Calculated properties

## a-InGaZnO4 at a low density of 5.24 g/cm³, O atom (bonded to 2 In and 1 Ga; 2.94 Å from the defect) at an O vacancy holding two H (charge 0; as two H on metals; the missing O was bonded to 2 In and 2 Zn; nearest metals In at 1.9 Å, In at 2.2 Å, Zn at 2.3 Å, Zn at 2.3 Å and Ga at 3.4 Å)
DFT-r2SCAN results
remark: not checked against measurements; a learned potential made the glass; with the core hole its sign may differ
ΔE_B(O 1s, initial state) with respect to the pristine-film O average: -0.05 eV
initial-state O 1s core-level binding energy shift relative to the same atom in the defect-free structure: -0.05 eV

## amorphous indium gallium zinc oxide with an atomic ratio of In:Ga:Zn = 2:1:1, O atom (bonded to 2 In and 1 Ga; 3.89 Å from the defect) at interstitial H (charge -1; as a hydroxyl; nearest metals In at 2.5 Å, In at 2.7 Å, Zn at 2.8 Å, Zn at 2.8 Å and In at 2.9 Å)
DFT-r2SCAN results
remark: not checked against measurements; a learned potential made the glass; the structure isn't a minimum in HSE06; metals trap two of the electrons, and in HSE06 such forms are almost never as stable as charge +1; includes a lasting rearrangement of the glass; without the cell's charged background, about 0.2 eV higher per unit of positive charge; with the core hole its sign may differ
ΔE_B(O 1s, initial state) with respect to the pristine-film O average: -0.01 eV
initial-state O 1s core-level binding energy shift relative to the same atom in the defect-free structure: 0.18 eV